First-principles data

Task: estimate the r2SCAN+rVV10 result for an isolated W adatom on Ta(110) with 25% Ag in the top layer (remark: the added element's arrangement is assumed).
Answer: nearest-neighbor Ta distance at the saddle point of the minimum-barrier hop 2.34 angstrom, Δz from the clean surface's topmost atom, at the saddle point of the hop with the lowest activation energy 1.72 angstrom, Bader charge at the transition state of the lowest-barrier hop -0.32 e and absolute Hirshfeld spin moment of the adatom at the saddle point of the easiest hop 0.30 Bohr magnetons